First-principles data

* rhombohedral BaNiRh2 in #166: r²SCAN width of hyperbolic range 0.40 eV, mean interband ε2 from 800 to 2500 nm 46